Compound & Case & Theory & Remark & Nuclear quadrupole interaction constant C_Q(¹¹⁵In) [MHz] \\
\hline
low-density amorphous InGaZnO4 (5.24 g/cm³) & In atom (bonded to 5 O; 3.97 Å from the defect) at an O vacancy holding one H (charge -1; as H on metal; the missing O was bonded to 2 In and 2 Zn; nearest metals Zn at 2.1 Å, In at 2.2 Å, In at 2.3 Å, Zn at 2.3 Å and Ga at 3.4 Å) & LAK on r2SCAN geometries & such values missed their lab check, which had only other elements; a learned potential made the glass; it may ionize in a larger cell; metals trap two of the electrons, and in HSE06 such forms are almost never as stable as charge +1 & -260 \\